DFT results

- α-cristobalite SiO2(101) with 4.9 F per nm², etch step (*O)2SiF2 + Cl(g) → (*O)SiClF2 + *O• (Cl• breaking the Si-O back bond, from the Si side; once the site has reacted with 1 HF), 1.63 nm² cell: r²SCAN+rVV10 transition-state Bader charge of the reacting O atom -1.08 e, transition-state Bader charge of the reacting Si atom 3.33 e, transition-state Bader charge of the reacting Cl atom -0.70 e
- monoclinic HfO2 [P21/c, monoclinic], (F_{O} + Ca_{Hf}) complex, charge 0, spin 1/2, on the O site with 3 Hf at a mean 2.08 Å, about C1 symmetry, nucleus: O with 2 Hf at 2.04 to 2.12 Å, 1 O at 2.13 Å and 1 Ca at 2.35 Å, with the most spin: r²SCAN on HSE06 geometries (remark: this charge is never the stable one; in a test radical the isotropic part was over 25% off the all-electron value) ¹⁷O isotropic hyperfine coupling constant -79.1 MHz, anisotropic part b of the ¹⁷O hyperfine interaction (A∥ = a_iso + 2b) -91.7 MHz
- GaN(0001) with three Cl for every four top Ga atoms, one impact of a neutral 50 eV Ar atom, incident along the normal, aimed at a point 0.1 Å from the highest atom, which is Cl, on a line that passes 0.13 Å from Cl 2.1 Å above the top and 0.40 Å from Ga at the top, slab at 0 K: PBEsol on r²SCAN geometries (remark: not checked against measurements; one trajectory, not a mean) energy of the relaxed post-impact slab and all outgoing species at rest, relative to the initial slab plus the isolated projectile 3.81 eV